First-principles data

* Y3Pt2Ag3 (P-62m): BEEF-vdW cell volume per atom 22.6 A^3/atom
* ZrNiGe (P4/nmm), at 15 GPa: optPBE-vdW density of states within about 0.2 eV of the Fermi energy 0.477 states/eV per atom
* La3MnFeSb3O14 (R-3m, rhombohedral): HSE maximum atom-resolved spin moment 4.583 Bohr magnetons
* Ge10SiC (Cm, monoclinic): LDA (remark: doubtful: it includes the strain energy of another functional's geometry) ΔE_f 0.23 eV per atom
* Mg2Cd4Se2S3Te (Cm), +3.6% shear strain between [100] and [010]: SevenNet-l3i5+D3(BJ) (machine-learned potential) strain energy E_s 1.710 meV/atom, tangential stress 0.561 GPa
* PtAg intermetallic (R-3m, rhombohedral), under biaxial strain of +1% in the (0001) plane: EAM (force field) strain energy E_s 2.800 meV/atom, avg. in-plane stress (+ = tension) 2.768 GPa
* Ag12CuAu intermetallic (Cmmm, orthorhombic), uniaxial strain ε = +0.5% along [100]: SevenNet-l3i5 (machine-learned potential) strain energy E_s 0.057 meV/atom, uniaxial stress (tension positive) 0.208 GPa
* Ir2ZnAl intermetallic (Fm-3m, cubic): r²SCAN (remark: doubtful) density of states within about 0.4 eV of the Fermi energy 0.232 states/eV per atom